DFT results

Compound & Space group & Method & Lowest optical phonon at the zone centre (negative if imaginary) [cm⁻¹] & Mean lattice thermal conductivity at 300 K [W/(m K)] & Lattice thermal conductivity across the c axis at 300 K [W/(m K)] & Lattice thermal conductivity along the c axis at 300 K [W/(m K)] & Mean lattice thermal conductivity at 300 K with a single isotope of each element [W/(m K)] \\
\hline
CaBe$_2$N$_2$ & I4/mcm, No. 140 & DFT-PBEsol & 136.4 & 13.18 & 16.44 & 6.643 & 13.37 \\